Computed values

1. ordered Mg0.5Zn0.5O [Pmmn, no. 59], N substituting for O (N_O) (next to 2 Mg and 4 Zn), (010)-oriented, in-plane biaxial strain of -2%, 1 of 16 sites doped: DFT (PBEsol) substitution energy E_sub 4.95 eV
2. cubic HgTe [F-43m, no. 216], Sb substituting for Te (Sb_Te), 1/16 substitution: DFT (PBEsol) substitution energy E_sub 0.70 eV
3. TiNb3Li4 [R-3m], Mn substituting for Li (site 1 of 2), under -1% of biaxial strain in the (111) plane, 1 in 16: DFT (PBEsol) substitution energy E_sub -2.13 eV
4. hexagonal HfB2, Ga substituting for B (Ga_B), 1/16 substitution: DFT (PBEsol) substitution energy E_sub 3.22 eV
5. A-type Y2O3, La substituting for Y (La_Y), 1/18 substitution: DFT (PBEsol) (remark: doubtful: it includes the strain energy of another functional's geometry) substitution energy E_sub 0.64 eV
6. ordered In0.5Ga0.5Te [P-6m2, no. 187], Hg substituting for In (Hg_In), 1/8 substitution: DFT-LDA (remark: doubtful: it includes the strain energy of another functional's geometry) substitution energy E_sub 0.57 eV
7. ordered Al0.4Ga0.6As [Cm, no. 8], Ge substituting for Al (Ge_Al) (site 2 of 2), 1/6 substitution: DFT (PBE) (remark: doubtful) substitution energy E_sub 1.44 eV
8. RuCuGa4 [Pmmm, no. 47], Mo substituting for Ru (Mo_Ru), 1/4 substitution: DFT-LDA substitution energy E_sub 1.34 eV
9. ordered Sc0.5Al0.5N [R-3m, no. 166], Si substituting for Al (Si_Al), 1/8 substitution: MACE-MPA-0+D3(BJ) (machine-learned potential) substitution energy E_sub 1.02 eV
10. GeSi2 [P-3m1, no. 164], C substituting for Ge (C_Ge), 1/8 substitution: PET-MAD-S 1.6 (machine-learned potential) substitution energy E_sub 1.76 eV
11. SnPtSe4 [P2/m, no. 10], In substituting for Sn (In_Sn), 1/4 substitution: optB88-vdW substitution energy E_sub -0.05 eV
12. Fe3Sn [P63/mmc, no. 194], Bi substituting for Sn (Bi_Sn), 1/6 substitution: MACE-MPA-0 (machine-learned potential) substitution energy E_sub 1.09 eV
13. GaAlAsBi [R3m, no. 160], Zn substituting for Ga (Zn_Ga), 1/7 substitution: PET-OMAD-S (machine-learned potential) substitution energy E_sub 0.21 eV
14. ScInSi2O7 [C2, no. 5], Sn substituting for In (Sn_In), 1/4 substitution: DFT (PBEsol) substitution energy E_sub 1.32 eV
15. CdHg2Te3 [C2, no. 5], Cu substituting for Hg (Cu_Hg), 1/8 substitution: PET-OMat-S (machine-learned potential) substitution energy E_sub 0.60 eV
16. In2GaSb2As [Cm, no. 8], Mg substituting for Ga (Mg_Ga), 1/6 substitution: PET-MAD-S 1.6 (machine-learned potential) substitution energy E_sub -0.03 eV
17. Hf3CN2 [P2/m, no. 10], H substituting for N (H_N) (site 1 of 3), 1/8 substitution: MACE-MPA-0 (machine-learned potential) substitution energy E_sub 3.02 eV
18. TaMoSSe3 [P3m1, no. 156], N substituting for S (N_S), 1/4 substitution: DFT (PBE) (remark: doubtful: it includes the strain energy of another functional's geometry) substitution energy E_sub 1.62 eV
19. orthorhombic La2CuO4, Li substituting for Cu (Li_Cu), 1/4 substitution: PET-OMat-S (machine-learned potential) substitution energy E_sub -2.64 eV
20. InGaAl3As5 [R3m, no. 160], Si substituting for Al (Si_Al) (site 3 of 3), 1/12 substitution: PBE+D3(BJ) (remark: doubtful: it includes the strain energy of another functional's geometry) substitution energy E_sub 1.66 eV
21. AlIn2Ga2P5 [I-4m2, no. 119], Ge substituting for P (Ge_P) (next to 4 In), 1/25 substitution: DFT (PBE) substitution energy E_sub 1.62 eV
22. ordered Ge1.5Si1.5N4 [Pm, no. 6], Sb substituting for Ge (Sb_Ge) (site 2 of 3), 1/6 substitution: DFT (PBEsol) (remark: doubtful) substitution energy E_sub 4.01 eV
23. RbReO4 [C2/c, no. 15], Tc substituting for Re (Tc_Re), 1/4 substitution: MACE-MPA-0 (machine-learned potential) substitution energy E_sub 1.24 eV
24. TiSiO4 [P2, no. 3], Sb substituting for Ti (Sb_Ti) (site 2 of 2), 1/6 substitution: MACE-MPA-0 (machine-learned potential) substitution energy E_sub 6.24 eV
25. InAlAsSb [P3m1, no. 156], Sn substituting for In (Sn_In), 1/9 substitution: DFT (PBE) (remark: doubtful: it includes the strain energy of another functional's geometry) substitution energy E_sub 0.66 eV
26. rock salt ZrN [Fm-3m, no. 225], O substituting for N (O_N), 1/27 substitution: SevenNet-l3i5 (machine-learned potential) substitution energy E_sub -1.44 eV
27. MoSeTe [P-3m1, no. 164], Br substituting for Te (Br_Te), 1 in every 8, with +1.2% equibiaxial strain parallel to (0001) in the ordered crystal's frame: DFT-LDA (remark: doubtful: it includes the strain energy of another functional's geometry) substitution energy E_sub 0.22 eV
28. Ga4AlB3N8 [Pmm2], Ge substituting for Ga (site 2 of 3), 1 in 8: DFT (PBE) substitution energy E_sub 2.63 eV
29. beta-Ge3N4 [P63/m, no. 176], Se substituting for N (Se_N) (site 1 of 2), 1/16 substitution: DFT (PBEsol) (remark: doubtful) substitution energy E_sub 3.50 eV
30. ordered In0.8Ga0.2Sb [Cm, no. 8], Pb substituting for In (Pb_In) (site 3 of 4), 1/12 substitution: DFT (r2SCAN) (remark: doubtful: it includes the strain energy of another functional's geometry) substitution energy E_sub 1.10 eV
31. ordered In0.5Al0.5Sb [P-4m2, no. 115], S substituting for Sb (S_Sb), 1/16 substitution: PET-MAD-S 1.6 (machine-learned potential) substitution energy E_sub -0.55 eV
32. ordered Cd0.5Mg0.5Te [P3m1, no. 156], Br substituting for Te (Br_Te) (next to 1 Cd and 3 Mg), 1/18 substitution: DFT (r2SCAN) (remark: doubtful: it includes the strain energy of another functional's geometry) substitution energy E_sub 0.84 eV